DFT results

rMS-RPBEl run on Al1 N1 Ti1 (space group I4̄m2) finished: DOS within ~0.2 eV of EF = 0.605 states/eV per atom
GAM run on Ni3 Ru5 (112̄0) surface (space group P6̄m2), 6.6 Å thick finished: DOS within ~0.2 eV of EF = 1.715 states/eV per atom
HSE06 run on S1 Sc6 Se5 (010) surface (space group C2/m), 11.4 Å thick finished: DOS within ~0.2 eV of EF = 0.172 states/eV per atom
N12 run on Mo1 Pd5 (101̄0) surface (space group P6̄2m), 12.4 Å thick finished: DOS within ~0.2 eV of EF = 1.020 states/eV per atom
PBEsol run on As1 Hf1 Sb1 Zr1 (space group P3̄m1) finished: DOS within ~0.2 eV of EF = 0.250 states/eV per atom, GH = 62.65 GPa, E_VRH = 160.1 GPa, elastic stiffness coefficient c11 = 167.0 GPa, elastic stiffness coefficient c12 = 84.67 GPa, elastic stiffness coefficient c13 = 98.25 GPa
r²SCAN+D3(BJ) run on 4H-silver (101̄1) surface (space group P6₃/mmc), 4.2 Å thick finished: DOS within ~0.2 eV of EF = 0.272 states/eV per atom
OFR2 run on Ag1 Pd8 (110) surface (space group I4/mmm), 11.7 Å thick finished: DOS within ~0.2 eV of EF = 1.791 states/eV per atom
PBEsol run on Ba1 Pt1 Zn1 (112̄0) surface (space group P6̄m2), 4.4 Å thick (remark: doubtful) finished: DOS within ~0.2 eV of EF = 0.399 states/eV per atom
r²SCAN+rVV10 run on Cr4 Mo1 (100) surface (space group I4/m), 9.7 Å thick finished: DOS within ~0.2 eV of EF = 0.874 states/eV per atom
LDA run on In2 La1 Mg1 Pd4 (112̄0) surface (space group R3̄m), 4.5 Å thick finished: DOS within ~0.2 eV of EF = 0.476 states/eV per atom
HISS run on Al2 Co1 Ru2 (001) surface (space group I4/mmm), 14.0 Å thick finished: DOS within ~0.2 eV of EF = 0.240 states/eV per atom, spin polarization around the Fermi energy = 16.94 %, largest atomic spin magnetic moment = 2.442 μB
HSE06 run on Ge4 Ni1 Pt2 (112̄0) surface (space group R3̄m), 7.8 Å thick finished: DOS within ~0.2 eV of EF = 0.338 states/eV per atom